Ti3Ni7Be2 (space group R-3m) by r2SCAN meta-GGA -> mean atomic volume 11.5 A^3/atom
BaCuS2 (space group Cmce) by r2SCAN meta-GGA -> theoretical bandgap energy 0.78 eV
ZrIBr (space group R-3m) by r2SCAN+rVV10 -> mean atomic volume 27.8 A^3/atom
Na3Li4Ca4Bi5 (space group I-4), temperature: 300, doping: 20 by scattering in proportion to the density of states in r2SCAN with spin-orbit coupling -> Seebeck coefficient α with DOS-proportional scattering at an n-type carrier density of 10²⁰ cm⁻³ and 300 K -26 uV/K, p-type Seebeck coefficient S (10²⁰ cm⁻³, 300 K, DOS-proportional scattering) 185 uV/K